Relaxed structures from a DFT study of interstitial H near the interface of amorphous HfO2 on amorphous In2O3

They can include metastable forms and reference structures, such as a clean host or a free molecule. Learned potentials proposed many of the starting structures, and made any amorphous part.

A periodic cell (HHf80In104O316, net moment 1 μB), relaxed in HSE06:
501
Lattice="11 11 0 -11 11 0 0 0 26.2338" pbc="T T T"
O -0.137 9.489 0.001
O -0.12 20.469 0.039
Hf -3.275 8.134 0.221
Hf 7.695 8.085 0.234
O -5.114 9.458 0.178
Hf -5.497 5.55 0.318
O -1.46 7.157 0.289
O 5.761 9.397 0.32
O -1.489 18.125 0.268
O 0.009 4.531 0.405
O 0.006 15.545 0.432
Hf -5.336 16.427 0.379
In 1.839 5.633 0.521
O 3.951 6.364 0.531
In 9.852 11.215 0.616
O -9.922 11.801 0.57
O 1.013 11.852 0.579
In 1.796 16.7 0.606
O 3.845 17.531 0.583
In -1.185 11.219 0.656
O 7.743 11.795 0.736
O -3.264 11.875 0.737
O 2.727 3.639 0.971
O 2.713 14.663 1
O -8.187 9.649 1.128
O 2.708 9.716 1.071
In 4.11 8.252 1.334
In 0.782 2.875 1.408
In -5.255 11.305 1.373
In 5.724 11.31 1.404
In 0.756 13.884 1.421
In -6.595 8.343 1.536
O 6.606 6.999 1.628
O -4.533 7.176 1.626
O -7.185 12.265 1.598
O 3.776 12.262 1.611
O -2.356 9.331 1.679
O 8.625 9.268 1.702
O -1.078 1.94 1.883
In -0.226 8.267 1.871
In -0.317 19.305 1.913
O 1.599 7.197 2.013
O -1.121 12.953 1.958
In 7.957 13.811 2.03
In -3.085 13.841 2.08
O -5.325 15.469 2.141
O 5.566 15.623 2.073
O 1.433 18.206 2.11
In -8.869 11.122 2.446
In 2.094 11.142 2.454
O 6.121 13.01 2.611
O -4.833 12.862 2.714
In -6.765 14.006 2.723
In 4.23 14.059 2.684
O 1.029 4.726 2.896
O 1.04 15.728 2.929
O -2.74 4.659 3.027
O -5.533 9.881 2.978
O 0.258 10.068 3.037
O -2.649 15.71 2.971
O 0.178 21.166 3.073
O 1.383 1.925 3.255
O 4.203 7.581 3.331
In -3.586 9.187 3.307
O 5.652 10.216 3.268
O 1.335 12.927 3.297
In -4.478 5.894 3.432
In 7.449 9.169 3.357
In -4.375 16.843 3.446
O -6.775 7.411 3.456
In -0.837 5.263 3.582
In -0.807 16.308 3.644
O -0.866 7.362 3.712
In 2.366 6.41 3.769
In 2.355 17.414 3.783
O -0.968 18.41 3.756
In -0.686 1.372 3.904
In -0.733 12.519 3.987
O 3.515 4.471 4.147
O 8.265 12.926 4.08
O -2.747 13.119 4.219
O 3.527 15.466 4.164
O -3.737 7.531 4.411
O 7.148 7.531 4.481
O 2.662 10.546 4.515
O -8.369 10.555 4.499
In 1.585 3.569 4.638
In 6.354 11.928 4.564
O 4.376 12.989 4.646
In 1.642 14.564 4.65
O -0.565 3.354 4.722
In -4.624 12.024 4.723
O -6.581 12.994 4.663
In -6.849 9.01 4.824
In 4.211 9.036 4.847
O -0.5 14.468 4.842
O -3.167 10.479 4.857
In 0.788 9.539 5.007
O 7.888 10.361 4.983
In 0.765 20.573 5.037
O 2.245 8 5.279
O 2.188 19.031 5.271
O -4.573 4.997 5.397
O -4.527 15.948 5.419
In -2.662 3.532 5.477
O 1.311 5.534 5.564
In -1.996 7.434 5.591
O 1.38 16.548 5.6
In -2.057 18.518 5.6
O -0.304 0.422 5.699
O -1.713 5.414 5.651
O -0.333 11.437 5.674
In -2.683 14.612 5.67
In -6.203 14.707 5.827
In 4.831 14.704 5.8
O -1.701 16.507 5.758
O -5.98 10.585 6.029
In -7.767 11.844 6.147
In 3.218 11.859 6.123
O 5.09 10.687 6.158
O 6.728 13.37 6.205
O 1.808 2.428 6.33
O -0.67 8.875 6.408
O -4.261 13.376 6.406
O 1.827 13.519 6.437
O -0.648 19.846 6.491
O -6.429 7.872 6.629
O 4.664 7.933 6.63
In -2.057 10.503 6.618
In 9.011 10.526 6.678
In -0.192 4.904 7.016
In 2.619 6.667 6.986
In -0.107 15.873 6.977
In 2.666 17.724 6.976
In -4.975 6.332 7.136
In 6.024 6.328 7.14
O -3.365 7.721 7.123
O 4.213 5.23 7.151
O 7.642 7.757 7.2
O 4.207 16.171 7.236
O -6.794 13.339 7.405
O 4.239 13.329 7.442
In 0.368 1.579 7.538
O -1.309 3.09 7.46
In 0.332 12.529 7.533
O -1.258 14.144 7.453
O 1.884 10.899 7.6
O -9.124 10.878 7.66
In -5.426 9.377 7.837
In 6.028 12.349 7.847
In 5.705 9.332 7.878
O -3.71 10.625 7.922
O 1.614 4.908 8.139
O 7.414 10.731 8.064
In -4.909 12.53 8.188
O 1.609 16.004 8.193
O -0.887 6.387 8.316
O -0.914 11.07 8.366
O 10.134 11.111 8.409
O 1.659 7.664 8.514
In 3.015 14.584 8.534
O 1.606 18.653 8.5
O -3.717 5.112 8.627
In 0.355 9.258 8.567
O -3.778 16.109 8.638
O -0.959 17.133 8.566
In 0.426 20.333 8.587
In 3.147 3.601 8.696
In -2.712 7.119 9.038
O -5.067 7.693 9.048
O 4.723 10.937 8.972
O -6.334 10.96 9.003
O 5.986 7.68 9.137
In -2.784 18.182 9.139
In -2.299 14.617 9.275
O 1.575 2.188 9.4
In -2.274 3.507 9.354
O 1.541 13.175 9.371
O -3.178 12.745 9.533
O -1.484 8.845 9.619
In 2.679 11.325 9.569
O 6.628 13.352 9.585
In 0.765 6.017 9.689
In -8.328 11.363 9.655
O -1.404 19.815 9.661
O -5.705 13.611 9.836
In 0.899 17.09 9.805
In -2.575 10.727 9.855
O 3.927 4.949 9.994
In 8.656 10.784 9.992
O -0.595 15.486 10.021
O -0.554 4.376 10.067
O 4.042 15.164 10.206
In 6.032 15.444 10.179
In -5.077 15.552 10.262
O -9.625 9.954 10.438
O 1.374 9.957 10.373
O -1.685 1.81 10.64
O 6.738 9.98 10.808
In 5.66 11.76 10.808
O -4.467 10.033 10.874
In -5.557 11.875 11.005
H -1.115 12.976 10.967
In 0.353 2.877 11.109
O -3.085 7.325 11.131
In -5.367 8.01 11.098
In 5.688 8.03 11.2
In 0.481 13.96 11.152
O -3.044 18.304 11.209
O 3.519 18.419 11.225
O -3.198 4.259 11.331
O 3.691 12.019 11.283
O -3.194 15.227 11.261
O 0.463 7.164 11.393
O 3.595 7.555 11.363
O -7.535 11.983 11.538
O 1.657 15.801 11.509
O 0.49 18.19 11.49
O 1.671 4.724 11.6
O -5.281 5.919 11.677
In -1.313 8.307 11.727
O 5.767 5.95 11.83
In -1.283 19.281 11.815
In 1.957 8.659 11.873
O -1.981 10.351 11.941
In 2.009 19.643 11.909
In 3.626 5.537 12.001
In 3.669 16.429 11.98
O 9.054 10.28 12.059
In -2.695 13.632 12.437
In 8.268 13.596 12.449
O -4.192 12.208 12.477
O 6.733 12.174 12.491
In -3.372 5.923 12.703
In -3.287 16.863 12.747
O 0.904 1.615 12.751
O 1.191 12.816 12.82
O -0.789 3.698 12.911
In 0.171 5.529 12.887
O -0.775 14.777 12.881
In 3.246 13.108 12.963
In 0.24 16.585 13.029
O -5.177 8.638 13.147
In -3.863 10.245 13.118
In -8.018 13.315 13.115
O -6.563 14.749 13.074
O 4.428 14.73 13.122
O 5.806 8.757 13.205
O 0.156 9.035 13.251
In 7.218 10.275 13.256
In 10.491 11.027 13.329
O 0.213 20.097 13.316
O -1.529 6.828 13.354
O -1.489 17.835 13.418
O -7.864 9.108 13.568
O 3.067 9.149 13.563
In -0.817 10.821 13.623
O -1.696 12.64 13.995
O 9.246 12.571 14.027
O 1.628 3.882 14.246
O 3.978 6.124 14.174
O -3.79 14.481 14.155
O 7.159 14.46 14.19
O 3.975 17.127 14.162
O 1.482 15.185 14.301
Hf 0.187 13.711 14.54
Hf 0.099 2.673 14.621
O -4.296 6.013 14.564
O -2.236 9.421 14.562
O 3.704 12 14.623
O -7.361 12.075 14.639
O -4.224 17.002 14.583
O 0.753 6.395 14.711
Hf -6.454 8.142 14.718
Hf 4.473 8.149 14.715
O 8.731 9.333 14.703
In -8.726 10.479 14.84
In 2.215 10.486 14.837
Hf 5.389 15.34 14.819
Hf -5.585 15.352 14.779
O 0.817 17.604 14.775
O 0.513 0.58 15.137
Hf -0.567 7.969 15.09
O -4.11 11.37 15.126
O 0.482 11.573 15.116
O 6.893 11.373 15.177
Hf -0.539 19.106 15.158
Hf 2.429 5.506 15.517
Hf 2.433 16.586 15.544
Hf -3.041 13.229 15.619
Hf 7.923 13.221 15.631
O -1.346 3.639 15.673
O 1.15 8.848 15.683
O -1.303 14.62 15.675
O 6.11 8.407 15.848
O -4.72 8.466 15.767
O 1.22 19.931 15.762
O 3.618 3.892 15.925
O 3.581 14.909 15.928
O -7.074 9.797 16.049
O 3.807 9.78 16.107
O -1.816 6.502 16.237
Hf 4.928 11.631 16.231
Hf -6.054 11.665 16.192
O -5.08 13.638 16.246
O 3.28 7.219 16.308
O 5.885 13.615 16.293
O -1.755 17.562 16.28
O 3.383 18.261 16.343
Hf -3.858 6.829 16.449
Hf -3.853 17.86 16.437
Hf -2.973 10.052 16.456
Hf 8.097 10.113 16.511
O 0.883 2.471 16.622
O -1.856 11.793 16.555
O 9.148 11.86 16.606
O 0.955 13.482 16.55
O -5.299 5.364 16.707
O -5.295 16.379 16.683
O -1.069 9.202 16.808
O -0.939 20.415 16.928
Hf -1.625 4.733 17.308
Hf -1.601 15.762 17.277
Hf 0.103 0.777 17.408
O 1.743 5.07 17.36
Hf 2.223 8.563 17.358
Hf 0.096 11.867 17.388
O 1.761 16.109 17.395
Hf 2.276 19.558 17.413
O -2.976 3.234 17.5
O -4.743 10.732 17.476
O 6.254 10.727 17.498
O -2.962 14.252 17.47
Hf 2.578 3.138 17.647
O -7.323 12.194 17.633
O 3.651 12.183 17.647
Hf 2.578 14.179 17.647
O 7.835 8.397 17.745
O -3.235 8.361 17.783
O -9.454 10.444 17.908
O 1.438 10.451 17.858
Hf -4.761 15.013 17.984
Hf 6.233 14.995 18.015
O 0.637 7.496 18.122
O 0.67 18.522 18.145
O -3.36 16.635 18.236
O -3.364 5.618 18.254
O -6.594 14.466 18.556
O 4.396 14.454 18.571
O -0.388 4.457 18.786
Hf -1.123 8.61 18.781
O -2.502 10.372 18.785
O 8.483 10.381 18.833
O -0.382 15.471 18.777
Hf -1.082 19.63 18.832
O 1.489 12.721 18.933
O 1.516 1.696 18.953
O -0.925 12.586 19.033
O -0.898 1.543 19.053
Hf -4.424 9.68 19.123
Hf 6.574 9.669 19.13
O -7.796 9.069 19.207
O 3.126 9.08 19.166
O 5.832 7.84 19.347
Hf 1.205 5.837 19.357
O -5.164 7.855 19.427
Hf -8.056 11.175 19.385
Hf 2.903 11.174 19.372
Hf 1.21 16.848 19.381
O 2.14 3.913 19.626
O 3.129 6.317 19.559
O 3.136 17.313 19.585
O 2.136 14.918 19.65
O -1.956 7.19 19.898
O -6.01 10.739 19.919
O 4.949 10.683 19.938
O -1.968 18.215 19.915
Hf 0.252 2.928 20.132
Hf 0.237 13.953 20.143
O -4.857 15.464 20.08
O 6.129 15.459 20.095
Hf -3.864 6.396 20.24
O -0.513 9.88 20.228
Hf -3.862 17.399 20.218
O -0.5 20.897 20.268
Hf -2.035 11.579 20.424
Hf 8.954 11.584 20.442
Hf -6.972 7.69 20.537
Hf 4.013 7.717 20.479
Hf -6.895 14.661 20.527
Hf 4.093 14.655 20.542
O 0.493 7.401 20.646
O -3.769 12.787 20.615
O 7.208 12.776 20.617
O 0.485 18.422 20.657
O -7.324 12.703 20.791
O 3.666 12.688 20.787
O -3.774 10.23 21.042
O 7.188 10.218 21.068
O 0.288 4.891 21.179
O -9.06 10.736 21.216
O 1.905 10.761 21.208
O 0.281 15.904 21.189
O -1.397 2.453 21.345
O -2.568 5.11 21.284
O -2.567 16.126 21.28
O -1.393 13.456 21.352
O -5.533 6.64 21.533
O 5.462 6.684 21.474
Hf -5.35 11.771 21.549
Hf 5.636 11.744 21.551
Hf 0.827 9.09 21.71
Hf -1.095 6.508 21.835
Hf -3.554 14.489 21.835
Hf 7.444 14.472 21.845
Hf 0.85 20.09 21.756
Hf -1.101 17.521 21.854
O 1.109 2.46 21.985
O 3.2 4.697 21.977
O -3.191 7.547 22.01
O 2.766 8.089 22.017
O 1.103 13.47 22
O 3.208 15.709 21.995
O -3.205 18.565 22.029
O -5.613 13.839 22.144
O 2.776 19.065 22.063
O 5.373 13.83 22.152
O -1.647 11.095 22.373
O 9.321 11.093 22.385
O -0.992 8.489 22.632
O -6.726 10.933 22.732
O 4.253 10.92 22.748
O -0.99 19.502 22.657
Hf -8.51 12.053 22.818
Hf 2.485 12.068 22.816
Hf -2.945 9.536 22.876
Hf 8.046 9.534 22.904
Hf 1.326 4.421 23.002
Hf 1.326 15.438 23.028
O -4.541 4.77 23.194
O 0.673 6.442 23.177
O -4.565 15.796 23.166
O 0.688 17.45 23.189
Hf -0.755 1.753 23.28
Hf -0.764 12.77 23.295
Hf -4.522 6.792 23.397
Hf 6.415 6.815 23.363
O -4.195 11.301 23.513
O 6.775 11.298 23.521
O 8.213 13.733 23.511
O -2.785 13.765 23.514
O -4.847 8.825 23.579
O 6.144 8.838 23.649
Hf -6.573 15.393 23.63
Hf 4.443 15.38 23.633
O 1.128 9.021 23.812
O -10.171 11.574 23.797
O 0.835 11.588 23.838
O -7.989 13.805 23.818
O 3.014 13.808 23.825
O 1.144 20.013 23.847
O -1.741 6.228 23.918
O 4.503 6.446 23.904
O -1.716 17.235 23.919
O -0.228 3.618 23.995
Hf 2.588 7.306 23.975
O -0.229 14.631 24.019
O 4.573 17.41 24.035
Hf 2.614 18.291 24.026
O 2.497 5.207 24.498
Hf -5.961 10.275 24.535
O 2.508 16.208 24.511
Hf 5.008 10.288 24.557
Hf -0.529 7.837 24.689
Hf -0.533 18.852 24.701
O -2.428 8.959 24.782
O 8.572 8.974 24.814
O -7.481 8.914 24.889
O 3.479 8.913 24.916
O -7.85 11.417 24.877
O 3.149 11.447 24.879
O -1.631 12.104 25.031
O 9.381 12.076 25.012
Hf 7.46 12.719 25.11
Hf -3.554 12.759 25.105
In -1.565 4.68 25.318
O -4.102 6.541 25.425
In -1.569 15.721 25.353
O -4.142 17.541 25.378
Hf 1.732 10.14 25.509
O -5.985 14.867 25.501
O 4.987 14.886 25.528
O 1.265 7.311 25.589
Hf -9.194 10.066 25.58
O -5.498 12.111 25.582
O 5.502 12.091 25.609
O 1.27 18.333 25.613
In -7.421 13.223 25.874
In 3.571 13.243 25.894
O -3.081 3.506 26.18
O -3.148 14.592 26.206

A periodic cell (HHf80In104O316, charge -1), relaxed in HSE06:
501
Lattice="11 11 0 -11 11 0 0 0 26.2338" pbc="T T T"
O -0.134 9.488 0.021
O -0.122 20.483 0.021
Hf -3.292 8.124 0.231
Hf 7.716 8.115 0.233
Hf -5.461 5.508 0.311
O -1.491 7.164 0.301
O -5.212 9.463 0.291
O 5.793 9.46 0.278
Hf -5.43 16.506 0.349
O -1.484 18.158 0.295
O -0.02 4.541 0.38
O -0.015 15.521 0.404
In 1.792 5.659 0.536
O 3.874 6.454 0.531
O 3.845 17.462 0.511
In 9.828 11.218 0.639
O -9.956 11.835 0.572
O 1.026 11.834 0.586
In 1.773 16.665 0.591
In -1.184 11.219 0.652
O 7.721 11.85 0.739
O -3.277 11.846 0.751
O 2.699 3.664 0.991
O 2.695 14.661 0.989
O -8.243 9.694 1.108
O 2.739 9.677 1.116
In 0.742 2.895 1.414
In -6.753 8.295 1.393
In 4.263 8.304 1.387
In -5.283 11.345 1.412
In 5.708 11.35 1.388
In 0.741 13.881 1.431
O -4.53 7.14 1.602
O 6.496 7.142 1.63
O -7.229 12.283 1.618
O 3.758 12.272 1.594
O -2.364 9.338 1.681
O 8.645 9.33 1.682
O -1.104 1.956 1.904
In -0.275 8.3 1.894
O -1.124 12.946 1.943
In -0.281 19.302 1.904
In 7.921 13.82 2.005
O 1.472 7.153 2.063
In -3.072 13.87 2.057
O -5.423 15.607 2.122
O 5.537 15.629 2.09
O 1.507 18.221 2.073
In -8.902 11.144 2.454
In 2.092 11.145 2.458
O -4.886 13.014 2.643
O 6.081 13.033 2.617
In -6.795 14.071 2.699
In 4.176 14.078 2.678
O 0.937 4.665 2.878
O 0.997 15.737 2.896
O -2.701 15.76 2.914
O -2.798 4.649 3.111
O 0.225 10.105 3.059
O 0.214 21.125 3.059
O 5.638 10.201 3.212
O 1.321 1.922 3.29
In 7.469 9.202 3.34
O -5.37 10.207 3.251
O 1.332 12.939 3.299
In -4.567 5.986 3.421
O -6.759 7.535 3.379
O 4.192 7.583 3.363
In -3.512 9.255 3.357
In -4.419 16.896 3.438
In -0.865 5.33 3.584
In -0.851 16.307 3.631
O -0.979 7.413 3.712
O -0.955 18.413 3.738
In 2.364 6.438 3.763
In 2.346 17.439 3.787
In -0.733 1.446 3.949
In -0.754 12.487 3.976
O 8.229 12.953 4.041
O 3.469 4.511 4.138
O -2.782 13.098 4.153
O 3.472 15.525 4.151
O -3.811 7.598 4.434
O 7.178 7.561 4.456
O -8.343 10.556 4.504
O 2.655 10.558 4.507
In 6.308 11.937 4.547
In 1.569 3.579 4.623
In -4.678 11.985 4.606
O 4.313 13.032 4.617
O -6.651 13.024 4.651
In 1.575 14.597 4.657
O -0.607 3.414 4.843
O -0.558 14.444 4.794
In -6.792 9.058 4.856
In 4.207 9.057 4.862
O 7.888 10.422 4.938
O -3.099 10.51 4.932
In 0.777 9.586 5.036
In 0.781 20.566 5.028
In -2.85 3.67 5.266
O 2.224 8.029 5.267
O 2.228 19.03 5.27
O -4.665 5.065 5.365
O -4.581 15.986 5.412
O 1.254 5.566 5.5
O -1.818 5.472 5.615
In -2.057 7.493 5.624
In -2.721 14.578 5.646
O 1.281 16.576 5.569
In -2.055 18.5 5.617
O -0.303 0.428 5.68
O -0.31 11.462 5.692
O -1.771 16.479 5.69
In -6.223 14.722 5.818
In 4.763 14.732 5.787
O 5.094 10.719 6.088
In -7.817 11.867 6.136
In 3.206 11.876 6.111
O 6.671 13.439 6.14
O -5.953 10.681 6.15
O -4.342 13.369 6.296
O 1.785 2.498 6.37
O -0.682 8.886 6.423
O 1.817 13.528 6.426
O -0.643 19.847 6.446
O -6.411 7.923 6.64
O 4.65 7.952 6.632
In 9.007 10.51 6.646
In -2.032 10.544 6.676
In -0.269 4.799 6.864
In 2.581 6.688 6.927
In -0.213 15.929 7.014
In 2.607 17.721 6.99
O -3.436 7.831 7.147
O 4.142 5.237 7.154
In -5.022 6.344 7.161
In 5.997 6.329 7.167
O 7.603 7.832 7.181
O 4.168 16.198 7.219
O 4.23 13.345 7.424
O -1.349 14.105 7.415
In 0.33 1.543 7.54
O -6.848 13.369 7.451
O -1.245 3.056 7.593
O -9.131 10.886 7.616
O 1.881 10.874 7.572
In 0.34 12.564 7.558
In 6.041 12.384 7.803
In -5.353 9.345 7.912
In 5.78 9.309 7.879
O -3.65 10.741 8.049
O 7.416 10.769 8.002
In -5.07 12.372 7.952
O 1.502 4.955 8.077
O 1.594 16.005 8.134
O -1.069 6.249 8.216
O 1.565 7.656 8.422
O 10.133 11.037 8.391
O -0.884 11.076 8.385
O -0.947 17.299 8.415
In 2.986 14.588 8.526
In 2.935 3.608 8.584
O -3.753 5.102 8.614
In 0.399 9.336 8.551
O -3.715 16.074 8.575
O 1.647 18.644 8.558
In 0.389 20.248 8.602
O 4.743 10.92 8.884
In -2.786 7.129 9.035
O -6.372 10.932 8.993
O -5.079 7.628 9.081
O 5.959 7.585 9.092
In -2.731 18.127 9.089
In -2.213 14.526 9.35
O 1.486 2.146 9.359
In -2.198 3.58 9.401
O 1.618 13.096 9.356
In 0.556 6.107 9.513
In 2.738 11.274 9.549
O -1.41 8.798 9.643
In -8.362 11.335 9.623
O 6.622 13.317 9.575
O -4.72 13.357 9.715
O -1.42 19.804 9.69
In 0.717 16.992 9.759
O -0.373 15.149 9.942
In -2.495 10.703 10.009
In 8.671 10.749 9.98
O 4.033 4.439 10.055
O 4.034 15.129 10.194
In -4.952 15.433 10.178
In 6.024 15.387 10.167
O -0.501 4.444 10.276
O 1.516 9.829 10.342
O -9.635 9.938 10.432
O -2.077 12.718 10.435
O -1.659 1.789 10.633
O 6.75 9.898 10.649
O -4.451 9.964 10.736
In 5.709 11.679 10.736
In -5.504 11.785 10.962
In 0.35 2.742 11.117
O -3.06 7.246 11.117
In 5.746 7.928 11.167
In -5.331 7.992 11.155
In 0.633 13.891 11.187
O -3.11 15.225 11.249
O -3.059 18.231 11.184
O -3.19 4.179 11.306
O -7.42 7.431 11.28
O 3.63 7.389 11.306
O 3.761 11.921 11.272
O 0.566 6.994 11.366
H -0.055 11.712 11.398
O -7.476 12.179 11.354
O 0.441 18.144 11.449
O 1.697 15.829 11.555
O -5.254 5.875 11.672
In -1.267 8.173 11.714
O 1.873 4.273 11.803
O 5.791 5.836 11.75
In -1.327 19.224 11.825
In 2.025 8.52 11.866
In 1.974 19.57 11.874
In 3.706 5.386 11.953
In 3.679 16.418 11.963
O -2.11 10.082 12.108
O 9.004 10.24 12.07
In -2.71 13.496 12.339
O -4.275 12.101 12.55
O 6.716 12.096 12.465
In 8.261 13.516 12.452
In -3.329 5.826 12.673
O 0.9 1.489 12.784
In 0.266 5.347 12.777
O -0.715 14.614 12.785
In -3.286 16.752 12.757
O -0.782 3.582 12.927
O 1.424 12.928 12.882
In -0.42 11.024 12.992
In 3.46 13.026 12.965
In -8.06 13.389 13.026
In 0.227 16.496 13.033
O -6.488 14.693 13.111
O 4.502 14.732 13.105
O -5.168 8.653 13.2
O 5.811 8.72 13.151
O 0.18 8.977 13.151
O -1.449 6.686 13.282
In -3.808 10.207 13.322
In 7.208 10.236 13.307
O 0.171 20.036 13.302
In 10.439 10.953 13.378
O -1.499 17.739 13.41
O -7.91 9.121 13.526
O 3.074 9.048 13.584
O -1.692 12.54 13.932
O 9.209 12.506 14.052
O -3.741 14.555 14.071
O 4.008 6.069 14.17
O 7.168 14.413 14.169
O 4.017 17.094 14.181
O 1.611 3.807 14.364
O 1.387 15.196 14.389
O -4.165 5.978 14.544
O 0.875 6.361 14.51
Hf 0.197 13.611 14.546
Hf 0.089 2.606 14.649
O 3.776 11.896 14.624
O -7.357 12.097 14.574
O -4.261 17.038 14.576
Hf -6.523 8.12 14.721
Hf 4.515 8.086 14.708
O 8.753 9.324 14.708
O 0.851 17.629 14.729
In -8.737 10.522 14.774
Hf -5.571 15.341 14.777
Hf 5.424 15.355 14.813
Hf -0.536 7.858 14.908
O -2.244 9.082 14.915
In 2.216 10.41 14.858
O 0.488 11.478 14.901
O 0.477 0.544 15.188
O -4.034 11.341 15.165
O 6.891 11.349 15.196
Hf -0.512 19.075 15.152
Hf 2.441 5.484 15.495
Hf -3.014 13.253 15.512
Hf 2.426 16.545 15.534
O -1.282 14.628 15.615
O -1.354 3.604 15.676
O 1.064 8.765 15.713
Hf 7.925 13.212 15.653
O 1.206 19.972 15.745
O 6.165 8.427 15.825
O -4.925 8.345 15.887
O 3.597 14.877 15.902
O 3.631 3.89 15.961
O -7.142 9.819 16.038
O 3.828 9.728 16.108
O -1.653 6.5 16.228
Hf 4.956 11.595 16.244
Hf -6.071 11.665 16.16
O -5.071 13.633 16.173
O 3.3 7.201 16.291
O 5.904 13.615 16.296
O -1.756 17.542 16.269
O 3.318 18.248 16.328
Hf -3.767 6.886 16.383
Hf -3.837 17.849 16.439
Hf 8.101 10.077 16.528
O 0.98 13.333 16.517
Hf -2.81 10.169 16.566
O 9.129 11.838 16.64
O -1.829 11.965 16.561
O 0.86 2.449 16.671
O -5.242 5.403 16.663
O -5.288 16.385 16.701
O -0.944 20.381 16.952
O -0.825 9.789 17.22
Hf -1.586 15.731 17.236
Hf -1.593 4.735 17.299
Hf 2.242 8.542 17.348
Hf 0.082 0.756 17.431
O 1.721 5.081 17.351
O -4.76 10.71 17.442
Hf 0.067 11.724 17.442
O -2.976 14.273 17.398
O 1.743 16.048 17.374
Hf 2.276 19.586 17.377
O -2.968 3.249 17.512
O 6.272 10.693 17.522
Hf 2.574 3.14 17.637
O -7.347 12.181 17.599
Hf 2.572 14.108 17.609
O -3.031 8.407 17.724
O 3.722 12.205 17.673
O 7.83 8.371 17.77
O 1.663 10.475 17.768
O -9.5 10.424 17.979
Hf -4.757 15.005 17.974
Hf 6.24 15.034 17.982
O 0.69 18.496 18.111
O -3.324 5.661 18.215
O 0.641 7.512 18.162
O -3.347 16.619 18.246
O 4.389 14.521 18.531
O -6.585 14.422 18.563
O -0.387 4.459 18.807
O -0.388 15.433 18.76
Hf -1.047 8.634 18.86
O 8.504 10.355 18.857
O -2.627 10.458 18.885
Hf -1.04 19.61 18.856
O 1.52 1.691 18.987
O 1.492 12.658 18.952
O -0.904 1.55 19.072
Hf -4.475 9.712 19.117
O -0.917 12.537 19.072
O 3.128 9.021 19.193
O -7.759 9.066 19.182
Hf 6.597 9.641 19.15
Hf 1.214 16.815 19.336
Hf 1.204 5.838 19.363
O -5.13 7.848 19.378
O 5.829 7.82 19.38
Hf 2.937 11.142 19.351
Hf -8.072 11.181 19.388
O 2.138 3.913 19.624
O 3.14 6.27 19.592
O 2.128 14.878 19.622
O 3.139 17.275 19.58
O -1.956 7.197 19.944
O 4.963 10.657 19.938
O -6.023 10.795 19.906
O -1.967 18.204 19.923
Hf 0.251 2.931 20.139
Hf 0.243 13.922 20.124
O -4.86 15.46 20.076
O 6.156 15.465 20.07
Hf -3.843 6.404 20.212
Hf -3.859 17.381 20.21
O -0.512 9.914 20.29
O -0.489 20.901 20.29
Hf -6.971 7.672 20.501
Hf 4.015 7.684 20.506
Hf -2.075 11.605 20.467
Hf 8.955 11.583 20.454
Hf -6.903 14.675 20.523
Hf 4.094 14.66 20.499
O -3.792 12.806 20.649
O 7.216 12.777 20.625
O 0.472 18.434 20.608
O 0.485 7.431 20.655
O -7.341 12.716 20.826
O 3.702 12.689 20.754
O -3.861 10.232 21.105
O 7.194 10.227 21.08
O 0.295 4.91 21.188
O -9.052 10.729 21.228
O 1.941 10.739 21.213
O 0.286 15.907 21.16
O -2.571 5.126 21.308
O -2.573 16.13 21.304
O -1.397 2.461 21.36
O -1.399 13.472 21.365
O 5.471 6.646 21.504
O -5.521 6.652 21.5
Hf 5.626 11.759 21.527
Hf -5.369 11.78 21.564
Hf 0.856 20.078 21.745
Hf -1.101 6.527 21.849
Hf 0.849 9.095 21.751
Hf 7.442 14.483 21.839
Hf -1.097 17.525 21.838
Hf -3.558 14.496 21.865
O 1.101 2.462 22.002
O 3.196 4.703 21.993
O -3.203 7.577 22.032
O 1.108 13.462 21.985
O 3.203 15.695 21.966
O -3.201 18.572 22.03
O 2.784 19.054 22.038
O 2.778 8.069 22.051
O 5.376 13.847 22.137
O -5.626 13.863 22.165
O -1.694 11.108 22.411
O 9.327 11.1 22.401
O -0.992 8.508 22.661
O 4.266 10.943 22.748
O -0.986 19.5 22.654
O -6.734 10.923 22.75
Hf -8.509 12.065 22.818
Hf 2.477 12.059 22.811
Hf -2.97 9.542 22.901
Hf 8.046 9.538 22.901
Hf 1.323 4.439 23.011
Hf 1.325 15.438 22.988
O 0.69 17.461 23.15
O -4.548 4.777 23.197
O 0.675 6.456 23.191
O -4.547 15.788 23.215
Hf -0.756 1.762 23.29
Hf -0.765 12.768 23.298
Hf -4.547 6.799 23.377
Hf 6.438 6.812 23.373
O 6.791 11.302 23.541
O -2.787 13.761 23.533
O 8.214 13.76 23.52
O 6.144 8.837 23.639
O -4.221 11.308 23.562
Hf -6.568 15.388 23.632
Hf 4.432 15.378 23.607
O -4.855 8.826 23.662
O 1.143 9.023 23.838
O -10.165 11.576 23.823
O 0.824 11.58 23.814
O -7.992 13.812 23.833
O 3.014 13.8 23.811
O 1.146 20.011 23.841
O -1.741 6.248 23.927
O -1.717 17.239 23.927
O -0.235 3.629 23.994
O 4.53 6.433 23.962
Hf 2.6 7.303 24.011
O -0.227 14.636 23.989
O 4.544 17.42 23.973
Hf 2.604 18.289 24.013
O 2.49 5.214 24.512
Hf 5.016 10.298 24.549
O 2.498 16.202 24.476
Hf -5.98 10.296 24.563
Hf -0.54 7.857 24.702
Hf -0.534 18.849 24.7
O -2.432 8.987 24.815
O 8.572 8.982 24.811
O -7.505 8.914 24.921
O 3.5 8.917 24.92
O -7.85 11.44 24.88
O 3.135 11.433 24.882
O -1.622 12.117 25.047
O 9.374 12.1 25.031
Hf -3.556 12.742 25.124
Hf 7.444 12.73 25.093
In -1.592 4.682 25.296
In -1.582 15.683 25.314
O -4.117 6.548 25.405
O -4.127 17.558 25.406
Hf -9.234 10.119 25.542
O -6.02 14.895 25.528
O 4.973 14.881 25.507
O 1.257 7.338 25.608
Hf 1.763 10.105 25.556
O -5.514 12.124 25.615
O 5.485 12.121 25.591
O 1.244 18.29 25.597
In -7.441 13.244 25.892
In 3.55 13.244 25.876
O -3.135 3.558 26.185
O -3.135 14.562 26.194
